{"formula": "α-cristobalite SiO2(101) slab bearing 4.9 single silanols (≡Si-OH) per square nanometer of surface", "case": "band of the Si-O stretch of OH bonded to Si (mixed with the bend of OH bonded to Si; motion of the slab's own bonds; the higher in wavenumber of 2 such; one mode per cell) at the reacting site before the step O-HfCl2(OH)* + H2O → O-HfCl(OH)2* + HCl (earlier: HfCl4 binds at O-H and loses Cl as HCl, then H2O replaces the grafted group's Cl with OH, releasing HCl), 1.6 nm² cell", "xc": "rev-vdW-DF2", "mean length of the stretching bonds [Å]": 1.628}